Computed values

Crystal & Symmetry & Case & observed & Method & Remark & Result \\
\hline
FePt2Au & R-3m & (11-20) surface, 4.1 Å film & - & EAM (force field) & - & surface energy σ 2.19 J m⁻² \\
F6PbRb2Zn & Fm-3m, cubic & bromine dopant on a fluorine site (Br_F), 1 in every 24 substituted & - & SevenNet-0+D3(BJ) (machine-learned potential) & - & ΔE_sub 2.45 eV \\
La2Ir4GaAs3 & P-4m2 & - & - & BEEF-vdW & - & density of electronic states g(E) within roughly 0.4 eV on either side of the Fermi level 0.594 states/eV per atom \\
BaSe2Te (001) surface & C2/c, monoclinic & 3.6 Å thin film & - & HSE06+BSE & - & binding energy E_b of the lowest-energy direct exciton 1.201 eV; lowest optically allowed excitonic transition energy 0.781 eV \\
GaMgPd4Y6 & I4/mmm, tetragonal & - & - & LAK & doubtful: it includes the strain energy of another functional's geometry & formation energy -0.66 eV per atom \\
Y5AgIn4 & P4/mmm & (101) surface, 10.5 Å film & - & MS-PBEl & - & density of electronic states g(E) within roughly 0.2 eV on either side of the Fermi level 0.912 states/eV per atom \\
La2Ti2O7 & C2/m & (110) surface, 17.3 Å film & bulk La2Ti2O7 (P21): optical gap 4.0 eV & HISS & - & theoretical minimum direct band gap 6.133 eV \\
IrSiTa (001) surface & Pnma, orthorhombic & 14.5 Å thin film & - & TASK & - & E_vac − E_F 4.17 eV \\
Li4Zn2SiGeS8 & C2 & - & - & LDA & doubtful: it includes the strain energy of another functional's geometry & Li2ZnSiS4–Li2ZnGeS4 mixing energy (I-4 endmembers as reference) 0.545 meV per atom \\
AsBaSb & P3m1, trigonal & - & - & rev-vdW-DF2 & doubtful: it includes the strain energy of another functional's geometry & formation energy -0.73 eV per atom \\
Al3Ca3Ge2Zn (10-10) surface & P-62m, hexagonal & 12.1 Å thin film & - & r²SCAN+SOC & - & E_vac − E_F 2.78 eV \\
ordered In0.5Ga0.5S0.75Se0.25 & Cm, monoclinic & - & - & SevenNet-0+D3(BJ) (machine-learned potential) & - & lowest zone-centre optic mode frequency (negative when imaginary) 32.83 cm^-1 \\
Cd2MgO3 (100) surface & Cmc2_1, orthorhombic & 15.8 Å thin film & - & PBEsol & - & theoretical minimum direct band gap 0.961 eV \\
SrMgIrO6 & P312 & (11-20) surface, 10.4 Å film & - & rMS-RPBEl & doubtful: it includes the strain energy of another functional's geometry & surface energy σ 0.31 J m⁻² \\
S6Se2Sn3V & Cm, monoclinic & neutral tin vacancy (Vac_Sn) (next to 4 S and 2 Se), 24-atom supercell, referenced to the pure elements & - & r²SCAN & - & defect formation energy 3.47 eV \\
IrNbTiV (110) surface & F-43m, cubic & 6.5 Å thin film & - & HSE12s & - & E_vac − E_F 4.51 eV \\